| Formula | Space group | System | Functional | Static permittivity |
|---|---|---|---|---|
| ZnAl2TiO6 | R3 | - | DFT-r2SCAN | 16.4 |
| LN-type ZnSnO₃ | - | biaxial ε_∥ = +1%, (112̄0) plane | DFT-r2SCAN | 16.4 |
| Cs₂SbOF₅ | I4mm, No. 107 | with the lattice vectors of Cs₂BiOF₅ | DFT-PBEsol | 8.4 |
| BiO2 | C2/c | +3% uniaxial strain along [001] | r2SCAN+D4 | 25.8 |